Calculated properties

| Compound | Case | Theory | Remark | ⁶⁷Zn quadrupole coupling C_Q (eQV_zz/h) [MHz] |
|---|---|---|---|---|
| amorphous InGaZnO4 quenched at 3 K/ps | Zn atom (bonded to 4 O; 3.47 Å from the defect) at interstitial H (charge +1; as a hydroxyl; nearest metals In at 2.5 Å, In at 2.7 Å, In at 2.7 Å, Zn at 2.7 Å and Ga at 2.7 Å) | LAK on r2SCAN geometries | such values missed their lab check; a learned potential made the glass | 25.6 |